First-principles data

Task: estimate the r²SCAN result for Bi substituting for Ag in Ti2Ag (I4/mmm) (1 in 9).
Answer: substitutional energy 0.10 eV

Task: estimate the HSE06 result for the neutral point defect v_Ir in trigonal Al3RhIr2Zr3 (P31m) (supercell of 27 atoms).
Answer: mean density of states in a window of roughly ±0.4 eV centred on E_F 0.474 states/eV per atom

Q: What does HSE06 give for the (100) surface of β-TaNO (9.8 Å thin film)?
A: The ionisation energy is 7.62 eV.

Q: What does HSE06 give for the (110) surface of Ba2Ta2O7 (C2/m) (6.2 Å film)?
A: The computed band gap is 5.24 eV.

Task: estimate the HISS result for the (100) surface of tetragonal AlGa2NP2 (I-4m2) (3.6 Å thin film).
Answer: ionisation energy 6.05 eV

Q: What does PBEsol give for cubic Sn4Pt4Ba3 (I-43m)?
A: The polycrystalline Poisson's ratio ν (Hill average) is 0.422.

Q: What does r²SCAN give for trigonal Co8W2NbTa (P3m1)?
A: The a-axis length is 4.673 Å and the c is 7.633 Å.

Q: What does rev-vdW-DF2 give for a neutral Ga-on-Ti antisite (14-fold site) in Ti6Ga2N (P4/mmm) (36-atom cell)?
A: The mean density of states in a window of roughly ±0.4 eV centred on E_F is 1.038 states/eV per atom.

Task: estimate the BLYP result for the (100) surface of CaRuSn (P4/nmm) (9.0 Å film).
Answer: mean density of states in a window of roughly ±0.2 eV centred on E_F 0.628 states/eV per atom

Q: What does rev-vdW-DF2 give for monoclinic GaAlIn2O6 (Cm)?
A: The optical absorption threshold at 10 per micron is 3.374 eV, the R(589 nm) is 13.72 %, the index of refraction n for 589 nm light is 2.174, the absorption index k at 589 nm is 0.065, the index of refraction n for 193 nm light is 2.063 and the absorption index k at 193 nm is 0.679.

Task: estimate the HSE06 result for the point defect Ti_Al (site 2 of 2) in monoclinic AlIn3As4 (Cm) (on 1 of 6 sublattice sites).
Answer: computed largest energy gap near the Fermi level 0.834 eV, computed energy gap between occupied and unoccupied states 0.834 eV, net μ_spin per cell 1 μ_B and maximum site-projected spin moment 0.912 μ_B

Q: What does r²SCAN give for Te substituting for As (next to 4 In) in In7GaAs8 (I-4m2) (1 in 16)?
A: The a-axis length is 8.644 Å, the c is 12.19 Å, the mean dopant–neighbour distance over the 4 closest atoms is 2.875 Å and the ΔV_atom/V_atom is 2.542 %.

Task: estimate the r²SCAN result for the (110) surface of tetragonal PdZrHfMg (P4mm) (6.9 Å thin film).
Answer: surface energy per unit area 1.67 J/m^2

Q: What does PET-MAD-S 1.6 (machine-learned potential) give for monoclinic GaCuV2 (P21/m)?
A: The ΔE_f is -0.11 eV per atom.

Task: estimate the HSE06 result for the (101) surface of InGaTe2 (I4/mcm) (7.8 Å film).
Answer: ionisation energy 4.49 eV

Q: What does mBEEF give for trigonal ZnHgMgS3 (P3m1)?
A: The computed largest energy gap near the Fermi level is 1.533 eV and the computed energy gap between occupied and unoccupied states is 1.533 eV.